Simulation summary

HISS predicts that regular network O atom close to the interface of amorphous Al$_{2}$O$_{3}$ on amorphous InGa$_{3}$Zn$_{2}$O$_{8}$ (1.2 Å into the amorphous Al2O3 from interface 1, total charge +1, reaction: O-H → H on another O, sought towards the channel's middle) (remark: one path at one site in one model; the reactants have a lower arrangement; not checked against measurements) has an E$_{a}$,fwd of 0.42 eV.
HISS gives a near-interface Si dangling bond with two C and one N back-bonds at nitrided SiO$_2$ on 4H-SiC(11-20) (0.6 Å into the 4H-SiC from interface 1, total charge 0, reaction: Si-H + HF → Si-F + H2) (remark: one path at one site in one model; an end point may not be fully relaxed; not checked against measurements) an E$_{a}$,fwd of 1.40 eV.
HSE06 hybrid DFT predicts that an As_2O≡Ga• centre near the interface of Al$_{2}$O$_{3}$ on cation-terminated In$_{0.5}$Ga$_{0.5}$As(001) (0.5 Å into the In0.5Ga0.5As from interface 2, the lower cation-terminated (001) face of In0.5Ga0.5As against Al2O3, total charge 0, reaction: Ga-H + H2O → Ga-OH + H2) (remark: one path at one site in one model; an end point may not be fully relaxed; more than one step, with one saddle converged; not checked against measurements) has an E$_{a}$,fwd of 0.80 eV.
r2SCAN meta-GGA gives an O vacancy near the interface of amorphous HfO2 on amorphous InGaZn4O7 (2.7 Å into the amorphous InGaZn4O7 from interface 1, total charge +1, reaction: H in the O vacancy → the vacancy + H on a nearby anion) (remark: one path at one site in one model; the reactants have a lower arrangement; not checked against measurements) an E$_{a}$,fwd of 1.18 eV and a reaction energy (negative = exothermic) of 0.25 eV.
r2SCAN+rVV10 gives an O vacancy near the interface of amorphous HfO2 on amorphous In3GaZn2O8 (2.9 Å into the amorphous In3GaZn2O8 from interface 1, total charge 0, reaction: the O vacancy + H2 → 2 H on its cations) (remark: one path at one site in one model; the reactants have a lower arrangement; not checked against measurements) an E$_{a}$,fwd of 1.11 eV and a reaction energy (negative = exothermic) of -0.03 eV.
HISS gives a Si dangling bond (backed by three O) near the interface of SiO2 on Si(001) under 1.5% biaxial tension (3.6 Å into the amorphous SiO2 from interface 2, total charge 0, reaction: Si• + H2 → Si-H + H) (remark: one path at one site in one model; the same calculation in HSE06 missed its lab check) an E$_{a}$,fwd of 0.48 eV, an E$_{TS}$ − E$_{FS}$ of 0.24 eV and a reaction energy (negative = exothermic) of 0.24 eV.
HISS predicts that a near-interface N dangling bond back-bonded to two Al and one Ga for Si$_{3}$N$_{4}$ on polar Al$_{0.25}$Ga$_{0.75}$N faces (0.8 Å into the Al0.25Ga0.75N from interface 2, the N face, (000-1), of Al0.25Ga0.75N against Si3N4, total charge 0, reaction: N-H + H′2 → N-H′ + HH′) (remark: one path at one site in one model; an end point may not be fully relaxed; more than one step, with one saddle converged; not checked against measurements) has an E$_{a}$,fwd of 1.12 eV.
HISS gives O vacancy in the vicinity of the a-SiO$_{2}$/a-HfO$_{2}$ interface (5.5 Å into the amorphous HfO2 from interface 1, total charge 0, reaction: the O vacancy + H2 → 2 H on its cations) (remark: one path at one site in one model; not checked against measurements) an E$_{a}$,fwd of 0.14 eV, an E$_{TS}$ − E$_{FS}$ of 2.43 eV and a reaction energy (negative = exothermic) of -2.29 eV.
RPBE predicts that oxygen vacancy near the a-SiO$_{2}$/a-InGaZnO$_{4}$ interface (model 2) (1.2 Å into the amorphous InGaZnO4 from interface 1, total charge 0, reaction: the O vacancy + H2 → 2 H on its cations) (remark: one path at one site in one model; not checked against measurements) has an E$_{a}$,fwd of 1.02 eV.
HISS predicts that the •Si≡Si3 defect near the Al$_{2}$O$_{3}$/Si(001) interface (0.9 Å into the Si from interface 1, the upper (001) face of Si against Al2O3, total charge 0, reaction: Si-H → bare Si + H in a nearby bond) (remark: one path at one site in one model; the same calculation in HSE06 missed its lab check) has an E$_{a}$,fwd of 2.24 eV.
r2SCAN meta-GGA predicts that a regular O atom near the interface of amorphous Al2O3 on amorphous In3GaZn2O8 (2.3 Å into the amorphous In3GaZn2O8 from interface 1, total charge +1, reaction: O-H → H on another O, sought towards the channel's middle) (remark: one path at one site in one model; the reactants have a lower arrangement; not checked against measurements) has an E$_{a}$,fwd of 0.09 eV and a reaction energy (negative = exothermic) of -0.90 eV.
HSE06 hybrid DFT gives O vacancy in the vicinity of the a-SiO$_{2}$/a-Al$_{2}$O$_{3}$ interface (2.1 Å into the amorphous Al2O3 from interface 1, total charge +1, reaction: H in the O vacancy → the vacancy + H on a nearby anion) (remark: one path at one site in one model; not checked against measurements) an E$_{a}$,fwd of 2.97 eV.
r2SCAN+rVV10 gives an O3≡Ge• dangling bond near the GeO$_{2}$/Ge(111) interface (5.9 Å into the amorphous GeO2 from interface 2, total charge 0, reaction: Ge• + H2 → Ge-H + H) (remark: one path at one site in one model; not checked against measurements) an E$_{a}$,fwd of 1.05 eV, an E$_{TS}$ − E$_{FS}$ of 0.07 eV and a reaction energy (negative = exothermic) of 0.98 eV.
LC-ωPBE gives a dangling bond on an N atom bonded to three Ga, near Si$_{3}$N$_{4}$/polar-GaN interfaces (0.8 Å into the GaN from interface 2, the N face, (000-1), of GaN against Si3N4, total charge 0, reaction: N• + H2 → N-H + H) (remark: one path at one site in one model; the released atom ends up bonded, not free; the reactants have a lower arrangement; not checked against measurements) an E$_{a}$,fwd of 0.19 eV.
RPBE gives regular network Zn-O bond near the interface of a-InGaZn$_{4}$O$_{7}$ with an a-Al$_{2}$O$_{3}$ overlayer (0.2 Å into the amorphous Al2O3 from interface 1, total charge 0, reaction: among the atoms of Zn-O + HF, a step that breaks Zn-O, O-H, O-Al, Al-O, Al-O, Al-O, Al-O and F-H and forms Ga-O, O-Al, O-Al, O-Al, Al-O, Al-F, Al-O, Al-O, Al-O, Al-F, Al-O and O-H) (remark: one path at one site in one model; a more direct path may be much lower; an end point may not be fully relaxed; more than one step, with one saddle converged; the path dips below its start; not checked against measurements) an E$_{a}$,fwd of 0.26 eV.
HSE06 hybrid DFT gives an O vacancy near the interface of amorphous Al2O3 on β-Ga2O3(-201) (0.7 Å into the amorphous Al2O3 from interface 2, total charge 0, reaction: the O vacancy + H2 → 2 H on its cations) (remark: one path at one site in one model; not checked against measurements) an E$_{a}$,fwd of 0.31 eV, an E$_{TS}$ − E$_{FS}$ of 1.88 eV and a reaction energy (negative = exothermic) of -1.58 eV.